DFT results

intermetallic Ti4VAl3 [I4/mmm], on the lattice of Ti4VGa3 by DFT (PBEsol) => theoretical band gap 0.00 eV
3R-Ta2CS2 [R-3m], +2% biaxial strain in the (0001) plane by HSE06+D3(BJ) => theoretical band gap 0.00 eV
SnPo [F-43m] by r2SCAN+SOC => theoretical band gap 0.00 eV
intermetallic Ag4Pt4Bi [I4/mmm] by HSE06 hybrid DFT => theoretical band gap 0.00 eV
cerium bismuth telluride CeBiTe [P4/nmm], -4.5% biaxial strain in the (100) plane by HSEsol => theoretical band gap 0.00 eV
ordered Ge0.875Si0.125 [P-4m2] by DFT (PBEsol) => theoretical band gap 0.17 eV
intermetallic Ru2RhAl [P4/mmm] by HSE06 hybrid DFT => theoretical band gap 0.00 eV
A15 Nb3Te by MS-B86bl => theoretical band gap 0.00 eV [experiment: band gap 0 eV (A15, a metal, no gap)]
Ga2Al2NP3 [P3m1], +3% uniaxial strain along [0001] by B3PW91 => theoretical band gap 1.10 eV
Ga4B3As7 [R3m] by MS1 => theoretical band gap 0.61 eV
Sc2GeO4 [R-3m], at 1.5 GPa by DFT (PBEsol) => theoretical band gap 2.05 eV
W2Mo2SeTe7 [Cm], +2% biaxial strain in the (100) plane, other dimensions held by HSE06 hybrid DFT => theoretical band gap 0.90 eV
MgAl2O4 spinel [Fd-3m], +0.75% uniaxial strain along [111] by DFT-LDA => theoretical band gap 5.24 eV
In4Al2NAs5 [P3m1], at 4.5 GPa by HSE06 hybrid DFT => theoretical band gap 0.00 eV
Pd3Ge [Fm-3m] by r2SCAN meta-GGA => theoretical band gap 0.00 eV
As2Se3 [C2/m] by PBEsol+D3(BJ) => theoretical band gap 0.48 eV [experiment: As2Se3 (phase not stated): optical gap 1.78 eV (single crystal, 298 K, photon energy where absorption coefficient is 100 cm-1)]
Cs2TeCl4I2 [I4/m] by sX-LDA => theoretical band gap 1.84 eV
Ti5Pt3Ni2Ge5 [C2], at 10 GPa by HSE06 hybrid DFT => theoretical band gap 1.11 eV
intermetallic Pd2AgCu2In [P-6m2], at 12 GPa by MS1 => theoretical band gap 0.00 eV
Hf3PtS4Te4 [R3m], on the lattice of Re3PtS4Te4 by HSE06 hybrid DFT => theoretical band gap 0.00 eV
ZrSi3S8 [P2/m] by rVV10 => theoretical band gap 0.00 eV
Cs2PdS2 [Immm], on the lattice of Cs2PdSe2 by CAM-B3LYP => theoretical band gap 5.12 eV
scandium zinc silicide Sc3Zn4Si4 [Immm], -2.4% uniaxial strain along [010] by r2SCAN meta-GGA => theoretical band gap 0.00 eV
BaMnAs [P4/nmm], at 4.5 GPa by HSE06 hybrid DFT (remark: doubtful: it relaxed to a cell whose proportions differ from the given one's by over 8%) => theoretical band gap 0.00 eV
SiC [P3m1], +2% biaxial strain in the (11-20) plane, other dimensions held by r2SCAN50 => theoretical band gap 5.04 eV [experiment: unstrained SiC (phase not stated): band gap 2.86 eV (single crystal, 300 K, optical absorption)]
Mg2GeO4 [C2/m] by HSE06 hybrid DFT => theoretical band gap 4.87 eV [experiment: Mg2GeO4 (spinel, Fd-3m): optical gap 5.1 eV (film, spectroscopic ellipsometry)]
CSe2 [Pa-3], at 1.5 GPa by DD-r2SCANH => theoretical band gap 3.56 eV
lanthanum copper germanide La3Cu2Ge4 [C2/m], +2.4% uniaxial strain along [100] by DFT (PBEsol) => theoretical band gap 0.00 eV
CaPb2 [R-3m] by DFT-LDA => theoretical band gap 0.00 eV
intermetallic CoPt3Ni4 [Imm2] by HSE06 hybrid DFT => theoretical band gap 0.00 eV
Y8ON [C2], +3% biaxial strain in the (010) plane by vdW-DF2 => theoretical band gap 0.00 eV
intermetallic IrRh2Fe3Cu2 [Fmmm] by PBEsol+DMFT => theoretical band gap 0.00 eV